crystal & case & method & remark & result \\
\hline
unsupported 5-cation-layer ZrO$_2$ (-111) slab cleaved from the monoclinic P21/c phase & with 5 H2O taken up on each face per 44 Å² cell & r2SCAN+rVV10 & not checked against measurements & cation interlayer relaxation Δd_1,2 vs. bulk (counted from the surface inward, top and bottom averaged) -0.1 %; cation interlayer relaxation Δd_2,3 vs. bulk (counted from the surface inward, top and bottom averaged) 0.3 % \\
vacuum-separated HfO$_2$ (101) slab containing 8 cation planes and constructed from the non-centrosymmetric orthorhombic structure (space group Pca2_1) & polar axis c, with 1 NH3 taken up on each face per 36 Å² cell & r2SCAN+rVV10 & not checked against measurements; it may have no barrier to the lower form; only metastable & percentage change from bulk in the separation of cation layers 1 and 2 (labelled from the positively polarised face) -18.0 %; percentage change from bulk in the separation of cation layers 2 and 3 (labelled from the positively polarised face) 6.7 %; percentage change from bulk in the separation of cation layers 3 and 4 (labelled from the positively polarised face) -0.8 %; percentage change from bulk in the separation of cation layers 4 and 5 (labelled from the positively polarised face) 2.5 %; percentage change from bulk in the separation of cation layers 5 and 6 (labelled from the positively polarised face) 0.9 %; percentage change from bulk in the separation of cation layers 6 and 7 (labelled from the positively polarised face) 5.6 % \\
a free-standing (001) film of 3 cation layers cut from α-PbO2-type (Pbcn) TiO2 & indexed on a 4.5 × 5.5 × 4.9 Å cell, bare & r2SCAN+rVV10 & this method missed its lab check & cation interlayer relaxation Δd_1,2 vs. bulk (counted from the surface inward, top and bottom averaged) -1.6 % \\
unsupported 6-cation-layer Hf$_{0.5}$Zr$_{0.5}$O$_2$ (010) slab cleaved from the monoclinic P21/c phase & Hf and Zr in alternate planes, with 1 × (O replaced by 2 Cl) on each face per 27 Å² cell & r2SCAN+rVV10 & not checked against measurements & expansion (+) or contraction (−) of the 1–2 cation layer spacing relative to bulk (numbering starts at the face with the higher vacuum level) 0.5 %; expansion (+) or contraction (−) of the 2–3 cation layer spacing relative to bulk (numbering starts at the face with the higher vacuum level) 0.0 %; expansion (+) or contraction (−) of the 3–4 cation layer spacing relative to bulk (numbering starts at the face with the higher vacuum level) 0.2 %; expansion (+) or contraction (−) of the 4–5 cation layer spacing relative to bulk (numbering starts at the face with the higher vacuum level) -0.1 %; expansion (+) or contraction (−) of the 5–6 cation layer spacing relative to bulk (numbering starts at the face with the higher vacuum level) 2.6 % \\
a free-standing (001) film of 5 cation layers cut from θ (C2/m) Al2O3 & indexed on a 11.8 × 2.9 × 5.6 Å cell, bare & r2SCAN+rVV10 & this method missed its lab check & expansion (+) or contraction (−) of the 1–2 cation layer spacing relative to bulk (numbering starts at the face with the higher vacuum level) 0.0 %; expansion (+) or contraction (−) of the 2–3 cation layer spacing relative to bulk (numbering starts at the face with the higher vacuum level) -1.0 %; expansion (+) or contraction (−) of the 3–4 cation layer spacing relative to bulk (numbering starts at the face with the higher vacuum level) -0.3 %; expansion (+) or contraction (−) of the 4–5 cation layer spacing relative to bulk (numbering starts at the face with the higher vacuum level) 7.4 % \\